We ran r2SCAN+rVV10 on the ligand transfer F* + Al(CH3)3 → CH3* + AlF(CH3)2, which hands CH3 to a top Ca atom (originally bonded to 7 F) on CaF2(111) (A = 1.52 nm² per surface cell) (remark: the ligand ends on another atom) and found that its C-Ca distance in the product between the atoms that were meant to bond is 4.70 Å.